orthorhombic TiSnBa2O6 (Amm2), neutral O vacancy (next to 1 Sn and 1 Ti), 30-atom supercell, referenced to the pure elements
functional: DFT-r2SCAN
remark: doubtful: it includes the strain energy of another functional's geometry
energy of formation: 4.7 eV

CuPt-ordered InAs0.5Sb0.5, (11-20) surface, film 4.5 angstroms in thickness
functional: DFT-HSE06
electron affinity χ: 3.5 eV